With HSE06 on r2SCAN geometries, we obtain for an O atom (bonded to 2 In, 1 Ga and 1 Zn; 3.34 Å from the defect) at interstitial H (charge -1; as H on metal; nearest metals Ga at 1.6 Å, Zn at 1.7 Å, In at 2.9 Å, Zn at 3.0 Å and Zn at 3.5 Å) in amorphous InGaZnO4 (a-InGaZnO4) (remark: such values missed their lab check; a learned potential made the glass; usually not the lowest form at this charge; includes a lasting rearrangement of the glass) a C_Q (e²qQ/h) of ¹⁷O of 1.57 MHz.